DFT results

According to r2SCAN+rVV10, a free-standing ZrO₂ slab (parent phase: polar orthorhombic Pca21, orientation: (001), cation layers: 6) (polar axis c, 1×2 cell, with 2 × (OH⁻ added on the positive face and H⁺ added on the negative face), doped with 1 N for O and 1 F for O per 53 Å² cell, dopants in the outermost cation layer at the polarization's negative face) (remark: not checked against measurements) has a minimum N–F distance of 2.96 Å and a mean Δ(bond vector) far from dopants of 0.01 Å.